Simulation summary

Task: estimate the TM result for Nb6CuP2 (P-62m).
Answer: mean atomic volume 15.8 Å³/atom

Task: estimate the PBEsol result for Hf5IrGa2 (I4/mmm).
Answer: mean atomic volume 18.2 Å³/atom